Task: estimate the r2SCAN+rVV10 result for niobium arsenide [P-6m2, hexagonal].
Answer: density 7.98 g/cm^3, energy relative to competing phases 6 meV atom⁻¹, cohesion energy 5.73 eV atom⁻¹ and D(EF) 0.17 per eV per atom
Experiment gives NbAs (tetragonal, I41md) a density of 7.93 g/cm³.

Q: What does DFT (r2SCAN) give for CoCaC [P42/mmc, tetragonal]?
A: The density is 3.77 g/cm^3, the energy relative to competing phases is 232 meV atom⁻¹, the cohesion energy is 4.73 eV atom⁻¹ and the D(EF) is 0.03 per eV per atom.

Task: estimate the DFT (r2SCAN) result for OsAlSr2O6 [Cmmm, orthorhombic].
Answer: density 6.98 g/cm^3 and cohesion energy 5.80 eV atom⁻¹

Task: estimate the DFT (r2SCAN) result for Pb3Yb5 [P63/mcm, hexagonal].
Answer: density 9.89 g/cm^3, energy relative to competing phases -1 meV atom⁻¹, cohesion energy 2.97 eV atom⁻¹ and D(EF) 2.31 per eV per atom

Q: What does DFT (r2SCAN) give for LuSc3O6 [R3]?
A: The density is 5.56 g/cm^3, the energy relative to competing phases is 43 meV atom⁻¹ and the cohesion energy is 7.16 eV atom⁻¹.

Task: estimate the DFT (r2SCAN) result for CoKSi2O6 [C2/c, monoclinic].
Answer: density 3.63 g/cm^3, energy relative to competing phases 87 meV atom⁻¹ and cohesion energy 5.59 eV atom⁻¹

Task: estimate the DFT (r2SCAN) result for Au3Na2KTe3 [R-3c, rhombohedral].
Answer: density 6.50 g/cm^3, energy relative to competing phases 29 meV atom⁻¹ and cohesion energy 2.87 eV atom⁻¹

Q: What does DFT (r2SCAN) give for CoLaGe [I41md, tetragonal]?
A: The density is 6.85 g/cm^3, the energy relative to competing phases is 109 meV atom⁻¹, the cohesion energy is 4.70 eV atom⁻¹ and the D(EF) is 0.60 per eV per atom.

Task: estimate the DFT (r2SCAN) result for Nb3KO6 [Immm, orthorhombic].
Answer: density 5.49 g/cm^3, energy relative to competing phases 19 meV atom⁻¹, cohesion energy 6.39 eV atom⁻¹ and D(EF) 0.19 per eV per atom

Q: What does DFT (r2SCAN) give for ZnBiF6 [R-3, rhombohedral]?
A: The density is 5.24 g/cm^3, the energy relative to competing phases is 36 meV atom⁻¹, the cohesion energy is 3.44 eV atom⁻¹ and the D(EF) is 0.27 per eV per atom.

Task: estimate the DFT (r2SCAN) result for TiSnO3 [R-3].
Answer: density 4.41 g/cm^3, energy relative to competing phases 7 meV atom⁻¹ and cohesion energy 5.82 eV atom⁻¹

Q: What does r2SCAN+rVV10 give for Hg2TeO3 [Pma2]?
A: The density is 8.22 g/cm^3, the energy relative to competing phases is 45 meV atom⁻¹ and the cohesion energy is 2.78 eV atom⁻¹.
Measurements on Hg2TeO3 (Pma2) find a density of 8.12 g/cm³ (magnolite, X-ray).

Q: What does r2SCAN+D4 give for C4H10O3Se3 [P1]?
A: The density is 2.32 g/cm^3.

Q: What does rev-vdW-DF2 give for IrTi2H2 [I4/mmm, tetragonal]?
A: The density is 9.47 g/cm^3, the energy relative to competing phases is -10 meV atom⁻¹ and the D(EF) is 0.54 per eV per atom.

Task: estimate the DFT (r2SCAN) result for Ba3Si2B6O16 [P-1, triclinic].
Answer: density 4.22 g/cm^3 and cohesion energy 6.60 eV atom⁻¹

Q: What does DFT (r2SCAN) give for TaYSrBaO6 [F-43m, cubic]?
A: The density is 6.61 g/cm^3, the energy relative to competing phases is 37 meV atom⁻¹ and the cohesion energy is 6.73 eV atom⁻¹.

Q: What does DFT (PBE) give for Li3MnF5 [Cmc21]?
A: The density is 2.74 g/cm^3, the energy relative to competing phases is 33 meV atom⁻¹ and the cohesion energy is 4.33 eV atom⁻¹.

Q: What does r2SCAN+U give for VBaO3 [P4mm, tetragonal]?
A: The density is 6.16 g/cm^3.

Q: What does DFT (PBE) give for Mg3Dy [Pm-3m, cubic]?
A: The density is 3.85 g/cm^3, the energy relative to competing phases is 23 meV atom⁻¹ and the D(EF) is 0.94 per eV per atom.

Task: estimate the DFT (r2SCAN) result for AgK3 [Fm-3m, cubic].
Answer: density 2.10 g/cm^3, energy relative to competing phases 165 meV atom⁻¹, cohesion energy 1.19 eV atom⁻¹ and D(EF) 0.41 per eV per atom

Task: estimate the r2SCAN+U result for Al4MnKRbO9 [C2/m, monoclinic].
Answer: density 3.80 g/cm^3 and energy relative to competing phases 4 meV atom⁻¹

Q: What does r2SCAN+rVV10 give for RhSbTe [P213, cubic]?
A: The density is 8.83 g/cm^3, the energy relative to competing phases is -75 meV atom⁻¹ and the cohesion energy is 4.28 eV atom⁻¹.
Experiment gives RhSbTe (pyrite type) a density of 8.96 g/cm³ (298 K, X-ray density).

Task: estimate the r2SCAN+U result for NiCrO(AsO4) [C2/c].
Answer: density 4.80 g/cm^3 and energy relative to competing phases 25 meV atom⁻¹

Task: estimate the DFT (PBE) result for Pd3Si [Pnma, orthorhombic].
Answer: density 9.71 g/cm^3, energy relative to competing phases -48 meV atom⁻¹, cohesion energy 4.53 eV atom⁻¹ and D(EF) 0.22 per eV per atom
In experiments on it, the density is 10.118 g/cm³ (X-ray).

Q: What does DFT (r2SCAN) give for half-Heusler PtScSb [F-43m, cubic]?
A: The density is 9.38 g/cm^3, the energy relative to competing phases is -271 meV atom⁻¹ and the cohesion energy is 5.39 eV atom⁻¹.

Q: What does DFT (PBE) give for Sr3Si2As4 [C2/c, monoclinic]?
A: The density is 4.15 g/cm^3, the energy relative to competing phases is -45 meV atom⁻¹ and the cohesion energy is 3.71 eV atom⁻¹.

Q: What does DFT (r2SCAN) give for Bi2Ba3K3Sb [Imm2, orthorhombic]?
A: The density is 4.09 g/cm^3 and the cohesion energy is 2.67 eV atom⁻¹.

Task: estimate the r2SCAN+U result for Cr2Co3Li3O8 [F222, orthorhombic].
Answer: density 4.99 g/cm^3 and energy relative to competing phases 48 meV atom⁻¹

Q: What does DFT (PBE) give for NaMg2CoH4 [I-42m]?
A: The density is 2.67 g/cm^3, the energy relative to competing phases is 128 meV atom⁻¹ and the cohesion energy is 2.36 eV atom⁻¹.

Q: What does r2SCAN+U give for iron(II) perrhenate [R-3, rhombohedral]?
A: The density is 3.01 g/cm^3 and the energy relative to competing phases is 31 meV atom⁻¹.

Task: estimate the r2SCAN+rVV10 result for KTaN2 [P41212].
Answer: density 5.61 g/cm^3, energy relative to competing phases -230 meV atom⁻¹ and cohesion energy 5.85 eV atom⁻¹

Task: estimate the DFT (r2SCAN) result for titanium monosulfide [P63/mmc, hexagonal].
Answer: density 4.48 g/cm^3, energy relative to competing phases 65 meV atom⁻¹, cohesion energy 5.40 eV atom⁻¹ and D(EF) 0.71 per eV per atom
Measurements on it find a density of 4.46 g/cm³ (hexagonal, theoretical density).